First-principles data

detailed balance with unit sticking on r²SCAN+rVV10//rev-vdW-DF2 run on cyclic fragment cyclo[CH₂CH₂CH₂CH₂CH₂] adsorbed at the Mo/Si-terminated (110) facet of tetragonal MoSi₂ (remark: the same calculation in rev-vdW-DF2 missed its lab check on binding energies) finished: log₁₀ of the desorption rate coefficient in s⁻¹ at 200 °C = 9.4, log₁₀ of the desorption rate coefficient in s⁻¹ at 300 °C = 10.5, log₁₀ of the desorption rate coefficient in s⁻¹ at 400 °C = 11.3
detailed balance with unit sticking on r²SCAN+rVV10//rev-vdW-DF2 run on AlH2(N(CH3)2) adsorbed on Al/Cu-terminated η2-CuAl(001) (axes b < c < a) (remark: the same calculation in rev-vdW-DF2 missed its lab check on binding energies) finished: log₁₀ of the desorption rate coefficient in s⁻¹ at 200 °C = -11.7, log₁₀ of the desorption rate coefficient in s⁻¹ at 300 °C = -6.5, log₁₀ of the desorption rate coefficient in s⁻¹ at 400 °C = -2.9
detailed balance with unit sticking on r²SCAN+rVV10//rev-vdW-DF2 run on Al(N(CH3)2)2(iPr-amd) adsorbed on Al-terminated NiAl(100), iPr-amd: N,N'-diisopropylacetamidinate (remark: the same calculation in rev-vdW-DF2 missed its lab check on binding energies) finished: log₁₀ of the desorption rate coefficient in s⁻¹ at 200 °C = -10.9, log₁₀ of the desorption rate coefficient in s⁻¹ at 300 °C = -4.9, log₁₀ of the desorption rate coefficient in s⁻¹ at 400 °C = -0.7
detailed balance with unit sticking on optB88-vdW//rev-vdW-DF2 run on Al(iPr-amd)(C2H5)2 adsorbed on Al/Cu-terminated θ-CuAl2(101), iPr-amd: N,N'-diisopropylacetamidinate (remark: the same calculation in rev-vdW-DF2 missed its lab check on binding energies) finished: log₁₀ of the desorption rate coefficient in s⁻¹ at 200 °C = 8.1, log₁₀ of the desorption rate coefficient in s⁻¹ at 300 °C = 10.3, log₁₀ of the desorption rate coefficient in s⁻¹ at 400 °C = 11.7